Relaxed structures from a DFT study of interstitial C near the interface of nitrided SiO2 on the polar faces of 4H-SiC

They can include metastable forms and reference structures, such as a clean host or a free molecule. Learned potentials proposed many of the starting structures, and made any amorphous part.

A periodic cell (C84H3N13O62Si122, charge -1, net moment 1 μB), relaxed in HSE06:
284
Lattice="11.0972 0 0 -0.4268 11.089 0 -0.4669 -0.38 26.8402" pbc="T T T"
Si 9.877 9.486 0.283
C 0.129 8.006 0.442
C 7.929 0.717 0.682
C 2.003 2.093 0.74
C 3.244 7.326 0.709
C 10.084 2.963 0.826
C 6.287 6.565 0.778
N 8.28 8.837 0.803
C 1.158 5.115 0.878
N 5.348 9.603 0.912
N 10.508 11.065 0.869
N 4.969 1.415 0.961
N 7.054 3.641 0.992
N 4.149 4.323 1.004
N 9.19 5.871 0.998
N 2.401 10.302 0.957
Si 4.974 7.894 1.334
Si 1.911 8.603 1.289
Si 7.052 10.029 1.319
Si 1.521 0.358 1.397
Si 9.695 1.166 1.381
Si 6.638 1.939 1.404
Si 3.723 2.626 1.397
Si 0.723 3.376 1.439
Si 8.738 4.18 1.438
Si -0.234 6.351 1.427
Si 8.013 7.146 1.41
Si 4.09 10.796 1.397
Si 5.802 4.816 1.458
Si 2.894 5.557 1.451
C 4.958 7.806 3.235
C 1.948 8.528 3.207
C 7.096 10.044 3.223
C 1.536 0.409 3.274
C 9.656 1.161 3.258
C 6.673 1.892 3.283
C 3.68 2.624 3.287
C 0.712 3.367 3.306
C 8.798 4.124 3.307
C 5.822 4.862 3.322
C 2.844 5.596 3.314
C -0.16 6.342 3.293
C 7.948 7.103 3.285
C 10.094 9.27 3.329
C 4.102 10.767 3.277
Si 6.246 0.163 3.898
Si 3.244 0.898 3.908
Si 0.267 1.633 3.906
Si 8.381 2.384 3.906
Si 5.393 3.123 3.921
Si 2.417 3.862 3.925
Si 10.517 4.612 3.909
Si 7.53 5.373 3.923
Si 4.546 6.095 3.919
Si 1.545 6.829 3.897
Si 9.668 7.617 3.905
Si 6.67 8.325 3.886
Si 3.659 9.034 3.867
Si 0.646 9.751 3.872
Si 8.842 10.476 3.852
C 6.248 0.161 5.798
C 3.264 0.901 5.802
C 0.276 1.631 5.797
C 8.386 2.38 5.798
C 5.404 3.121 5.807
C 2.42 3.86 5.808
C 10.525 4.597 5.798
C 7.529 5.351 5.808
C 4.552 6.087 5.806
C 1.557 6.819 5.798
C 9.656 7.543 5.814
C 6.67 8.304 5.792
C 3.682 9.027 5.78
C 0.721 9.764 5.794
C 8.798 10.514 5.781
Si 1.558 0.387 6.404
Si 9.661 1.129 6.399
Si 6.683 1.883 6.419
Si 3.7 2.625 6.415
Si 0.708 3.359 6.407
Si 8.81 4.112 6.401
Si 5.828 4.85 6.423
Si 2.845 5.591 6.412
Si -0.159 6.33 6.409
Si 7.96 7.072 6.425
Si 4.969 7.809 6.419
Si 1.98 8.541 6.424
Si 10.094 9.279 6.387
Si 7.108 10.024 6.415
Si 4.113 10.751 6.413
C 1.566 0.384 8.289
C 9.671 1.124 8.283
C 6.688 1.88 8.313
C 3.714 2.622 8.296
C 0.717 3.357 8.295
C 8.81 4.109 8.28
C 5.83 4.841 8.315
C 2.859 5.581 8.296
C -0.149 6.325 8.293
C 7.961 7.062 8.322
C 4.972 7.795 8.316
C 1.989 8.526 8.329
C 10.101 9.278 8.304
C 7.105 10.012 8.313
C 4.12 10.744 8.316
Si -0.135 -0.091 8.93
Si 7.97 0.645 8.933
Si 4.98 1.382 8.937
Si 2.016 2.095 8.885
Si 10.075 2.856 8.863
Si 7.115 3.611 8.932
Si 4.127 4.344 8.943
Si 1.146 5.114 8.887
Si 9.252 5.823 8.929
Si 6.255 6.565 8.943
Si 0.273 8.04 8.945
Si 8.398 8.79 8.935
Si 5.402 9.511 8.946
Si 3.27 7.295 8.954
Si 2.411 10.251 8.952
C 2.035 2.078 10.748
C 10.073 2.848 10.715
C -0.12 -0.086 10.842
C 7.978 0.645 10.833
C 4.982 1.377 10.835
C 7.128 3.608 10.831
C 1.156 5.118 10.75
C 9.261 5.811 10.834
C 6.264 6.555 10.841
C 8.405 8.791 10.834
C 4.137 4.338 10.855
C 3.27 7.279 10.863
C 0.269 8.028 10.859
C 5.402 9.494 10.85
C 2.413 10.24 10.867
Si 0.722 3.345 11.137
Si 9.699 1.155 11.433
Si 6.691 1.883 11.437
Si 8.856 4.073 11.435
Si 7.981 7.059 11.429
Si 7.111 10.009 11.449
Si 1.58 0.405 11.499
Si 3.694 2.61 11.456
Si 5.855 4.832 11.474
Si 2.837 5.549 11.483
Si -0.131 6.286 11.48
Si 4.976 7.759 11.49
Si 1.976 8.504 11.478
Si 10.11 9.291 11.471
Si 4.131 10.736 11.459
C 0.729 3.332 12.862
C 9.723 1.176 13.335
C 6.681 1.888 13.309
C 7.996 7.064 13.296
C 7.109 10.013 13.337
C 3.682 2.616 13.368
C 8.898 4.051 13.357
C 5.902 4.834 13.392
C 2.823 5.503 13.421
C -0.133 6.255 13.433
C 4.966 7.722 13.414
C 1.967 8.487 13.364
C 10.112 9.317 13.385
C 4.136 10.717 13.351
C 1.59 0.421 13.495
Si 6.259 0.163 13.941
Si 0.355 1.843 13.886
Si 8.403 2.359 13.931
Si 2.206 3.738 13.875
Si -0.376 4.385 13.889
Si 7.663 5.336 13.915
Si 9.676 7.586 13.947
Si 3.684 8.985 13.918
Si 8.803 10.557 13.94
Si 3.334 0.892 14.005
Si 5.417 3.128 13.98
Si 6.697 8.268 13.962
Si 4.549 5.959 14.056
Si 1.565 6.732 14.062
Si 0.722 9.743 14.063
C 0.733 3.301 15.174
H 6.713 8.263 15.443
O 7.965 5.462 15.527
O 3.498 8.938 15.541
O 3.652 0.967 15.63
O 8.39 2.181 15.573
O 8.56 10.732 15.576
N 6.315 0.403 15.688
N 5.377 3.092 15.739
O 4.551 5.657 15.7
N 9.518 7.772 15.664
N 1.644 6.782 15.837
N 0.758 9.411 15.808
Si 7.935 0.741 16.201
Si 5.074 1.458 16.283
H 0.719 3.272 16.262
Si 2.149 8.415 16.269
Si 9.016 6.309 16.414
Si 5.036 4.474 16.726
O 10.384 5.427 16.656
Si -0.589 8.753 16.686
Si 0.631 6.234 17.147
O 6.189 5.12 17.669
O 0.049 7.651 17.709
O 7.954 0.819 17.787
O 8.288 6.726 17.765
O 2.619 8.362 17.791
O 9.834 9.684 17.818
O 4.968 1.505 17.902
O 3.982 3.915 17.869
Si 6.955 6.247 18.526
O 1.178 5.605 18.56
O 6.031 7.562 18.717
O 0.36 0.621 18.838
Si 4.077 2.563 18.774
O 2.601 1.944 18.96
Si 10.1 10.431 19.22
Si 7.699 0.298 19.288
Si 2.523 8.782 19.329
O 6.111 10.245 19.31
O 2.151 10.357 19.334
Si 1.818 0.684 19.549
Si 5.604 8.749 19.732
O 8.655 10.755 19.791
O 7.532 5.604 19.883
O 4.008 8.693 19.949
Si 0.735 6.291 20.002
O 1.483 7.759 20.057
O 7.506 1.609 20.205
O 4.711 2.746 20.242
O 10.202 6.072 20.157
O -0.252 9.762 20.532
Si 8.861 5.361 20.78
O 9.01 3.74 20.987
O 6.295 8.361 21.125
O 1.56 0.804 21.151
O 1.304 5.57 21.338
Si 8.013 2.53 21.455
Si 5.202 2.519 21.769
Si 0.359 10.611 21.802
O 6.639 3.238 21.969
O 5.47 0.97 22.164
O 8.535 6.045 22.195
O 7.734 10.235 22.244
Si 6.647 9.084 22.509
O 8.696 1.614 22.609
O 10.675 -0.021 22.721
O 4.069 3.034 22.779
O 1.409 9.872 22.788
Si 1.315 5.67 22.948
Si 9.134 0.106 23.116
O 5.327 9.708 23.178
Si 5.359 0.13 23.545
O 1.926 4.295 23.485
Si 7.727 6.476 23.503
O 2.218 6.89 23.475
O 7.259 8 23.482
O -0.137 5.871 23.607
O 6.436 5.536 23.733
O 3.818 0.162 23.961
Si 3.241 3.576 24.045
Si 2.107 10.32 24.192
O 4.551 7.204 24.488
O 6.287 0.671 24.762
O 4.23 4.583 24.822
Si 5.285 5.8 24.829
O 8.687 6.463 24.78
Si 2.984 7.461 24.768
C 8.496 10.647 24.929
Si 10.156 5.903 25.011
O 2.596 8.999 24.956
O 1.553 0.096 25.13
O 2.656 2.477 25.068
O -0.042 2.091 25.235
O 8.317 2.152 25.334
O 9.926 4.355 25.437
O 9.147 9.582 25.478
Si 7.658 0.662 25.67
Si 1.436 1.612 25.709
Si 9.72 2.803 25.837
O -0.142 6.966 25.974
O 2.654 6.663 26.14
O 6.048 5.963 26.229
H 0.762 4.713 26.631

A periodic cell (C84H3N13O62Si122, charge -2), relaxed in HSE06:
284
Lattice="11.0972 0 0 -0.4268 11.089 0 -0.4669 -0.38 26.8402" pbc="T T T"
Si 9.868 9.488 0.205
C 0.124 7.998 0.436
C 7.923 0.709 0.674
C 2 2.083 0.74
C 3.242 7.319 0.714
C 10.081 2.947 0.812
C 6.284 6.557 0.783
N 8.284 8.823 0.825
C 1.155 5.104 0.882
N 5.343 9.593 0.916
N 10.513 11.035 0.887
N 4.962 1.404 0.967
N 7.048 3.632 1
N 4.145 4.314 1.009
N 9.184 5.862 1.005
N 2.399 10.29 0.96
Si 9.69 1.142 1.341
Si 4.973 7.888 1.335
Si 1.901 8.594 1.284
Si 7.059 10.026 1.304
Si 1.509 0.343 1.389
Si 6.643 1.919 1.39
Si 3.717 2.614 1.393
Si 0.714 3.361 1.427
Si 8.737 4.164 1.425
Si 2.89 5.547 1.448
Si -0.239 6.344 1.42
Si 8.013 7.145 1.411
Si 4.087 10.786 1.393
Si 5.8 4.806 1.456
C 9.655 1.15 3.247
C 4.955 7.798 3.239
C 1.945 8.52 3.209
C 7.093 10.036 3.224
C 1.536 0.401 3.276
C 6.669 1.883 3.282
C 3.677 2.616 3.289
C 0.708 3.357 3.303
C 8.796 4.113 3.303
C 5.819 4.854 3.325
C 2.841 5.588 3.316
C -0.163 6.333 3.294
C 7.945 7.091 3.292
C 4.1 10.758 3.28
C 10.091 9.261 3.368
Si 8.838 10.472 3.847
Si 6.246 0.155 3.892
Si 3.241 0.889 3.904
Si 0.261 1.622 3.897
Si 8.381 2.37 3.895
Si 5.392 3.113 3.916
Si 2.412 3.852 3.919
Si 10.514 4.601 3.902
Si 7.529 5.362 3.918
Si 4.544 6.086 3.917
Si 1.541 6.821 3.894
Si 9.665 7.606 3.907
Si 6.67 8.319 3.883
Si 3.656 9.025 3.864
Si 0.644 9.745 3.873
C 6.245 0.154 5.799
C 3.262 0.894 5.803
C 0.274 1.623 5.796
C 8.385 2.372 5.796
C 5.403 3.113 5.807
C 2.417 3.852 5.808
C 10.524 4.588 5.798
C 7.528 5.342 5.809
C 4.55 6.08 5.808
C 1.554 6.812 5.8
C 9.654 7.53 5.821
C 6.669 8.297 5.795
C 3.681 9.019 5.782
C 0.724 9.758 5.8
C 8.793 10.509 5.785
Si 1.557 0.381 6.402
Si 9.659 1.122 6.395
Si 6.682 1.876 6.413
Si 3.699 2.617 6.41
Si 0.706 3.35 6.402
Si 8.809 4.103 6.395
Si 5.826 4.842 6.418
Si 2.843 5.584 6.408
Si -0.16 6.321 6.407
Si 7.958 7.063 6.422
Si 4.968 7.802 6.416
Si 1.98 8.534 6.423
Si 10.092 9.272 6.376
Si 7.106 10.018 6.412
Si 4.112 10.744 6.409
C 1.565 0.379 8.291
C 9.671 1.119 8.285
C 6.688 1.874 8.312
C 3.713 2.615 8.296
C 0.716 3.35 8.296
C 8.81 4.102 8.28
C 5.83 4.834 8.315
C 2.859 5.574 8.296
C -0.149 6.318 8.294
C 7.959 7.055 8.324
C 4.972 7.789 8.317
C 1.989 8.519 8.331
C 10.101 9.272 8.303
C 7.104 10.005 8.316
C 4.119 10.737 8.317
Si -0.136 -0.098 8.927
Si 7.97 0.639 8.93
Si 4.979 1.376 8.933
Si 2.016 2.089 8.883
Si 10.075 2.849 8.861
Si 7.115 3.604 8.928
Si 4.127 4.338 8.94
Si 1.146 5.107 8.884
Si 9.251 5.816 8.926
Si 6.255 6.559 8.941
Si 0.272 8.034 8.941
Si 8.399 8.784 8.932
Si 5.402 9.505 8.945
Si 3.27 7.289 8.952
Si 2.41 10.245 8.95
C 2.036 2.073 10.749
C 10.074 2.843 10.716
C -0.119 -0.09 10.842
C 7.978 0.64 10.833
C 4.983 1.372 10.835
C 7.128 3.604 10.83
C 1.157 5.113 10.75
C 9.261 5.806 10.834
C 6.265 6.55 10.841
C 8.406 8.787 10.835
C 4.138 4.333 10.854
C 3.271 7.273 10.863
C 0.269 8.024 10.859
C 5.403 9.489 10.851
C 2.414 10.235 10.868
Si 0.722 3.34 11.135
Si 9.7 1.15 11.431
Si 6.692 1.878 11.435
Si 8.856 4.069 11.433
Si 7.983 7.054 11.428
Si 7.112 10.005 11.448
Si 1.581 0.4 11.498
Si 3.695 2.605 11.455
Si 5.857 4.828 11.472
Si 2.837 5.544 11.481
Si -0.13 6.281 11.477
Si 4.977 7.754 11.487
Si 1.976 8.498 11.476
Si 10.111 9.287 11.471
Si 4.131 10.731 11.458
C 0.73 3.327 12.861
C 9.724 1.172 13.335
C 6.682 1.885 13.309
C 7.998 7.062 13.296
C 7.111 10.01 13.338
C 3.684 2.613 13.368
C 8.899 4.048 13.357
C 5.904 4.832 13.39
C 2.824 5.498 13.419
C -0.132 6.25 13.432
C 4.968 7.718 13.411
C 1.97 8.481 13.363
C 10.115 9.314 13.387
C 4.138 10.713 13.353
C 1.592 0.417 13.497
Si 6.261 0.161 13.943
Si 0.357 1.839 13.886
Si 8.404 2.355 13.929
Si 2.207 3.735 13.874
Si -0.376 4.381 13.888
Si 7.665 5.335 13.916
Si 9.679 7.583 13.949
Si 3.686 8.98 13.916
Si 8.805 10.554 13.943
Si 3.337 0.89 14.006
Si 5.42 3.127 13.981
Si 6.699 8.264 13.961
Si 4.55 5.956 14.053
Si 1.564 6.725 14.061
Si 0.727 9.737 14.065
C 0.734 3.299 15.173
H 6.714 8.259 15.442
O 7.967 5.464 15.527
O 3.503 8.925 15.54
O 3.658 0.97 15.63
O 8.392 2.182 15.571
O 8.558 10.734 15.579
N 6.317 0.406 15.687
N 5.383 3.098 15.739
O 4.55 5.658 15.695
N 9.524 7.773 15.664
N 1.641 6.767 15.835
N 0.772 9.4 15.808
Si 7.935 0.745 16.206
Si 5.08 1.462 16.284
H 0.72 3.27 16.261
Si 2.159 8.396 16.272
Si 9.011 6.316 16.42
Si 5.039 4.482 16.73
O 10.376 5.426 16.665
Si -0.578 8.752 16.689
Si 0.63 6.226 17.153
O 6.179 5.148 17.672
O 0.055 7.648 17.708
O 7.945 0.838 17.789
O 8.273 6.749 17.758
O 2.643 8.311 17.789
O 9.859 9.694 17.812
O 4.979 1.512 17.9
O 3.985 3.916 17.866
Si 6.952 6.265 18.543
O 1.177 5.598 18.564
O 0.349 0.641 18.848
Si 4.077 2.562 18.773
O 6.035 7.578 18.767
O 2.602 1.933 18.922
Si 10.102 10.438 19.226
Si 7.695 0.31 19.296
Si 2.526 8.773 19.319
O 2.134 10.341 19.251
O 6.093 10.271 19.301
Si 1.826 0.673 19.526
Si 5.605 8.78 19.771
O 8.643 10.734 19.762
O 7.545 5.599 19.877
Si 0.738 6.286 20.012
O 4.002 8.713 19.96
O 1.485 7.754 20.05
O 7.522 1.616 20.216
O 4.695 2.743 20.242
O 10.206 6.068 20.159
O -0.244 9.776 20.531
Si 8.865 5.356 20.792
O 9.017 3.74 20.997
O 1.632 0.779 21.129
O 6.298 8.441 21.166
O 1.312 5.567 21.344
Si 8.012 2.534 21.484
Si 5.2 2.537 21.775
Si 0.357 10.64 21.805
O 6.631 3.273 21.94
O 5.478 0.999 22.186
O 8.53 6.053 22.194
O 7.859 10.231 22.246
Si 6.721 9.152 22.552
O -0.406 0.11 22.666
O 8.659 1.64 22.654
O 4.062 3.066 22.771
O 1.372 9.864 22.799
Si 1.313 5.667 22.959
Si 9.169 0.147 23.214
O 5.416 9.783 23.241
O 1.92 4.293 23.5
Si 7.726 6.487 23.509
O 2.218 6.887 23.48
O 7.265 8.003 23.49
Si 5.374 0.186 23.595
O -0.144 5.868 23.601
O 6.431 5.547 23.731
O 3.806 0.149 23.921
Si 3.244 3.581 24.055
Si 2.096 10.323 24.188
O 4.549 7.216 24.494
O 6.205 0.793 24.834
O 4.227 4.596 24.826
Si 5.286 5.811 24.83
O 8.684 6.451 24.782
Si 2.981 7.467 24.772
C 9.008 -0.286 24.978
Si 10.153 5.891 25.012
O 2.584 9.001 24.957
O 1.554 0.106 25.131
O 2.678 2.473 25.075
O -0.012 2.16 25.221
O 8.232 2.269 25.332
O 9.929 4.358 25.455
O 9.077 9.534 25.485
Si 7.689 0.694 25.624
Si 1.433 1.623 25.703
Si 9.695 2.786 25.81
O -0.133 6.947 25.973
O 2.656 6.663 26.143
O 6.047 5.966 26.233
H 0.752 4.7 26.635
